Compound & System & Theory & Remark & Result \\
\hline
unmodified copper (100) & ordered monolayer of the carboxylic acid C12H22O2 (R-COOH → RCOO* + ½ H2, R = undec-10-enyl), surface density 5.26 molecules per nm², 2 in each cell & r2SCAN+rVV10 on rev-vdW-DF2 geometries & not checked against measurements & energy of reaction per attached molecule starting from the unfunctionalised substrate and the gas (negative if downhill) -2.07 eV; work function of the surface without the monolayer 4.66 eV \\
unmodified nickel (111) & ordered monolayer of the amine C12H27N (R-NH2 → RNH2*, R = dodecyl), surface density 3.85 molecules per nm², 1 in each cell & r2SCAN+rVV10 on rev-vdW-DF2 geometries & not checked against measurements & energy of reaction per attached molecule starting from the unfunctionalised substrate and the gas (negative if downhill) -1.93 eV; work function of the surface without the monolayer 5.00 eV \\
unmodified gold (111) & ordered monolayer of the carboxylic acid C13H23F3O2 (R-COOH → RCOO* + ½ H2, R = 12,12,12-trifluorododecyl), surface density 3.43 molecules per nm², 1 in each cell & r2SCAN+rVV10 on rev-vdW-DF2 geometries & not checked against measurements; without the herringbone reconstruction & energy of reaction per attached molecule starting from the unfunctionalised substrate and the gas (negative if downhill) -0.77 eV; work function of the surface without the monolayer 5.26 eV \\
bare AlN(10-10) & ordered monolayer of the carboxylic acid C13H10O2 (R-COOH → RCOO* + H*, R = biphenyl-4-yl, H* on a surface anion), 2.59 molecules per nm², 2 per cell & optB88-vdW on rev-vdW-DF2 geometries & not checked against measurements & energy of reaction per attached molecule starting from the unfunctionalised substrate and the gas (negative if downhill) -5.49 eV \\
clean NiAl(110) surface & ordered monolayer of the phosphonic acid C7H9O3P (R-PO(OH)2 → RPO3H* + ½ H2, R = benzyl), surface density 4.33 molecules per nm², 2 in each cell & r2SCAN+rVV10 on rev-vdW-DF2 geometries & not checked against measurements & energy of reaction per attached molecule starting from the unfunctionalised substrate and the gas (negative if downhill) -2.70 eV; work function of the surface without the monolayer 4.86 eV \\
clean RuAl(110) surface & ordered monolayer of the phosphonic acid C2H7O3P (R-PO(OH)2 → RPO3H* + ½ H2, R = ethyl), surface density 3.99 molecules per nm², 1 in each cell & rev-vdW-DF2 & not checked against measurements; r2SCAN+rVV10's magnetism here may be an artefact & energy of reaction per attached molecule starting from the unfunctionalised substrate and the gas (negative if downhill) -2.09 eV; areal reaction energy ΔE/A (uncoated surface and gas as reference, ΔE < 0 favorable) -8.3 eV/nm²; work function of the surface without the monolayer 4.95 eV \\
clean ZrN(100) surface & ordered monolayer of the carboxylic acid C19H38O2 (R-COOH → RCOO* + ½ H2, R = octadecyl), surface density 4.77 molecules per nm², 1 in each cell & optB88-vdW on rev-vdW-DF2 geometries & not checked against measurements & energy of reaction per attached molecule starting from the unfunctionalised substrate and the gas (negative if downhill) -5.13 eV \\
uncoated rutile-phase TiO₂(110) & ordered monolayer of the carboxylic acid C11H5F17O2 (R-COOH → RCOO* + H*, R = 1H,1H,2H,2H-perfluorodecyl, H* on a surface anion), surface density 2.09 molecules per nm², 2 in each cell & BEEF-vdW on rev-vdW-DF2 geometries & not checked against measurements; sensitive to the slab's thickness & energy of reaction per attached molecule starting from the unfunctionalised substrate and the gas (negative if downhill) -2.14 eV \\
unmodified rhodium (111) & ordered monolayer of the phosphonic acid C7H9O3P (R-PO(OH)2 → RPO3H* + ½ H2, R = benzyl), surface density 4.02 molecules per nm², 2 in each cell & optB88-vdW on rev-vdW-DF2 geometries & not checked against measurements & energy of reaction per attached molecule starting from the unfunctionalised substrate and the gas (negative if downhill) -2.09 eV \\
clean TiN(100) surface & ordered monolayer of the alkyne C12H5F17 (R-C≡CH → RCC* + ½ H2, R = 1H,1H,2H,2H-perfluorodecyl), surface density 3.74 molecules per nm², 2 in each cell & r2SCAN+rVV10 on rev-vdW-DF2 geometries & not checked against measurements & energy of reaction per attached molecule starting from the unfunctionalised substrate and the gas (negative if downhill) -1.27 eV; work function of the surface without the monolayer 2.78 eV \\
unmodified iridium (111) & ordered monolayer of the phosphonic acid C11H26NO3P (R-PO(OH)2 → RPO3H* + ½ H2, R = 11-aminoundecyl), surface density 4.49 molecules per nm², 2 in each cell & BEEF-vdW on rev-vdW-DF2 geometries & not checked against measurements; a thicker slab probably binds a little more strongly & energy of reaction per attached molecule starting from the unfunctionalised substrate and the gas (negative if downhill) -1.54 eV \\
α-quartz SiO₂(0001) with a surface concentration of geminal silanols of 9.7 × 10¹⁴ cm⁻² & ordered monolayer of the aminosilane C10H16F9NSi (O-H* + R-SiMe2(NMe2) → O-SiMe2R* + HNMe2, R = 1H,1H,2H,2H-perfluorohexyl), surface density 1.95 molecules per nm², 2 in each cell & BEEF-vdW on rev-vdW-DF2 geometries & not checked against measurements & energy of reaction per attached molecule starting from the unfunctionalised substrate and the gas (negative if downhill) -0.96 eV \\
OH-saturated 4H-SiC(0001), each outermost Si carrying one OH & ordered monolayer of the silanetriol C12H25F3O3Si (O-H* + R-Si(OH)3 → O-Si(OH)2R* + H2O, R = 12,12,12-trifluorododecyl), surface density 4.07 molecules per nm², 1 in each cell & BEEF-vdW on rev-vdW-DF2 geometries & not checked against measurements; on the hexagonally stacked one of this polytype's two terraces; the silanes aren't cross-linked & energy of reaction per attached molecule starting from the unfunctionalised substrate and the gas (negative if downhill) -0.76 eV \\
unmodified rhenium (0001) & ordered monolayer of the thiol C10H5F17S (R-SH → RS* + ½ H2, R = 1H,1H,2H,2H-perfluorodecyl), surface density 3.81 molecules per nm², 1 in each cell & optB88-vdW on rev-vdW-DF2 geometries & not checked against measurements & energy of reaction per attached molecule starting from the unfunctionalised substrate and the gas (negative if downhill) -3.04 eV \\
hydroxylated wurtzite ZnO(0001), with 5.6 bridging OH per nm² & ordered monolayer of the aminosilane C12H29NSi (O-H* + R-SiMe2(NMe2) → O-SiMe2R* + HNMe2, R = octyl), surface density 2.22 molecules per nm², 2 in each cell & rev-vdW-DF2 & not checked against measurements; the polar slab has an unscreened field & energy of reaction per attached molecule starting from the unfunctionalised substrate and the gas (negative if downhill) -1.29 eV; areal reaction energy ΔE/A (uncoated surface and gas as reference, ΔE < 0 favorable) -2.9 eV/nm² \\
unmodified aluminum (111) & ordered monolayer of the carboxylic acid C13H10O2 (R-COOH → RCOO* + ½ H2, R = biphenyl-4-yl), surface density 3.63 molecules per nm², 1 in each cell & r2SCAN+rVV10 on rev-vdW-DF2 geometries & not checked against measurements; a thicker slab binds a little more weakly & energy of reaction per attached molecule starting from the unfunctionalised substrate and the gas (negative if downhill) -2.45 eV \\